Computed values

rhombohedral Mo2Ru5 (0001) in R-3m (d_slab = 15.5 Å) was studied in DFT (PBEsol), where its surface energy equals 2.12 J/m².

tetragonal Sr2NbO4 (100) in I4/mmm (d_slab = 6.0 Å) was studied in r2SCAN meta-GGA, where its surface energy equals 1.11 J/m².

Within DFT (PBEsol), the (110) surface of SrRhZn in Pnma (7.7 Å film) is found to have a surface energy of 1.03 J/m².

orthorhombic BeCd2SeTe2 (100) in Imm2 (d_slab = 8.4 Å) was studied in r2SCAN meta-GGA, where its surface energy equals 0.19 J/m².

trigonal Ce2N2Se (11-20) in P-3m1 (d_slab = 5.8 Å) was studied in HSE06 hybrid DFT, where its surface energy equals 1.01 J/m².

NiAs-type niobium(II) sulfide (10-10) in P63/mmc (d_slab = 16.9 Å) was studied in PET-OMat-S (machine-learned potential), where its surface energy equals 0.78 J/m².

Within r2SCAN meta-GGA, the (001) surface of ScIrAl2 in Cmcm (14.0 Å film) is found to have a surface energy of 1.71 J/m².

trigonal La2Pd6In (10-11) in P-3m1 (d_slab = 15.5 Å) was studied in PET-MAD-S 1.6 (machine-learned potential), where its surface energy equals 1.11 J/m².

tetragonal SrRh2SiGe (110) in P4/nmm (d_slab = 4.2 Å) was studied in PET-OMat-S (machine-learned potential), where its surface energy equals 0.97 J/m².

orthorhombic Au4InSn2 (010) in Pbam (d_slab = 10.4 Å) was studied in MACE-MPA-0 (machine-learned potential), where its surface energy equals 0.47 J/m².

As measured, Sn (I41/amd) has a mean surface energy of 0.685 J/m² (at the melting point). Within optB86b-vdW, bct elemental tin (001) in I4/mmm (d_slab = 11.8 Å) (remark: doubtful: it includes the strain energy of another functional's geometry) is found to have a surface energy of 0.54 J/m².

Within PET-OMat-S (machine-learned potential), the (11-20) surface of LaInAl in P-6m2 (7.1 Å film) is found to have a surface energy of 0.87 J/m².

Within rMS-RPBEl, the (100) surface of Hg5S2Te3 in I-4m2 (4.4 Å film) (remark: doubtful: it includes the strain energy of another functional's geometry) is found to have a surface energy of -0.01 J/m².

rhombohedral Zr2ZnN (11-20) in R-3m (d_slab = 9.8 Å) was studied in DFT (PBEsol), where its surface energy equals 1.97 J/m².

Within DFT (PBEsol), the (110) surface of Ti2TaRh3 in P4/mmm (6.2 Å film) is found to have a surface energy of 2.33 J/m².

tetragonal HfZrAg (100) in P4/nmm (d_slab = 7.7 Å) was studied in MACE-MPA-0 (machine-learned potential), where its surface energy equals 1.54 J/m².